Computed values

When ScInAlN3 [Imm2] is calculated with LAK, the calculated band gap is 2.6 eV.

We ran rSCAN on Ga2Al3As2P3 [Cm] and found that its calculated band gap is 1.7 eV.

We ran DFT-PBE on the AlAsGaN(11-20) surface [P3m1] (3.6 Å slab) and found that its calculated band gap is 2.2 eV.

We ran DFT-PBEsol on the (10-10) surface plane of GaF3 (gallium trifluoride) [R-3c] (5.7 Å slab) and found that its calculated band gap is 3.7 eV. Measurements on bulk GaF3 (R-3c) find a band gap of 9.8 eV.